Within PET-OMAD-S (machine-learned potential), ZrAgGa2 (#123) is found to have a mean atomic volume of 17.1 Å3/atom.
Cd3ZnS2Se2 (R3m) was studied in HISS, where its mean atomic volume equals 25.3 Å3/atom.
Within SCAN+rVV10, SrRuNiO6 (#149) is found to have a mean atomic volume of 12.8 Å3/atom.
FePbF6 (#225) was studied in PET-OMat-S (machine-learned potential), where its mean atomic volume equals 18.7 Å3/atom.
Nb2IrPt5 (#139) was studied in PBEsol, where its mean atomic volume equals 15.3 Å3/atom.
B3As2Sb (#156) was studied in PET-OMAD-S (machine-learned potential), where its mean atomic volume equals 15.0 Å3/atom.
Within HSE06, ordered Ga0.4Al0.6P (#119) (3 GPa) is found to have a mean atomic volume of 19.8 Å3/atom.
ordered Ge0.5Si3.5C (#160) (4 GPa) was studied in MACE-MPA-0 (machine-learned potential), where its mean atomic volume equals 15.8 Å3/atom.